DFT results

ωB97M-V//ωB97X-D3(BJ) gives the gas-phase dissociative ionization e⁻ + RhCp(CO)(NCMe) → RhCp(NCMe)⁺ (rearranged) + CO + 2 e⁻ (NCMe: acetonitrile) (remark: not checked against measurements; far from the other functionals) a thermochemical threshold energy at 0 K of 7.52 eV.